ordered Mg0.5Zn0.5Sc2N2F2 (F-43m, #216)
functional: SevenNet-0 (machine-learned potential)
mixing energy relative to MgSc2N2F2 and ZnSc2N2F2 in the F-43m structure: -22.70 meV atom⁻¹
Voigt-Reuss-Hill Poisson ratio ν_VRH: 0.377
aggregate compressional wave velocity V_P: 6.353 km/s
aggregate shear-wave velocity V_S: 2.819 km/s
θ_D from the mean sound velocity: 397.9 K